Computed values

[DFT (r2SCAN)] Ti3ReAl2 (P-3m1, No. 164) (remark: the magnetic order is undecided): largest atomic moment = 0.21 μB, magnetisation = 0.00 T, size of the spin polarisation at Fermi level = 0.00 %, lead of parallel spins over the best other order = -2 meV per magnetic atom
[G0W0 with spin-orbit coupling] Sn3(SO4)2(SeO4)4 (P21/c): calculated band gap = 5.44 eV
[r2SCAN+rVV10] Cs2Mg15H32 (C2/m): density = 1.94 g/cm³, energy above competing phases = 27 meV/atom, cohesive energy = 2.38 eV/atom
[DFT (r2SCAN)] RbHf3TiN5 (P3m1, No. 156): bulk modulus = 166 GPa
[hybrid DFT (HSE06)] K2HfZr3N6 (Amm2, No. 38): calculated least direct gap = 2.24 eV, calculated band gap with spin-orbit coupling = 2.19 eV
[DFT (r2SCAN)] Tl2CdO2 (P63mc, No. 186): shear modulus = 16 GPa, Young's modulus = 42 GPa
[DFT-PBEsol] Ca2Zr3Ge4 (P21/c, No. 14): shear modulus = 55 GPa, Young's modulus = 137 GPa
[DFT (r2SCAN)] Sc2Si2O7 (P-1), (010) surface: surface energy = 0.91 J/m2